DFT results

Formula, Symmetry, Case, Theory, Cell parameter a [Å], Length of lattice vector c [Å], "Doped-site bond distance d_avg, averaged over the 9 nearest neighbours [Å]", Lattice volume change on a per-atom basis [%]
LiFe2ZnAs2, P4mm, "Cu substituting for Li, 1 in 4", DFT-PBE, 3.879, 5.679, 2.689, -0.827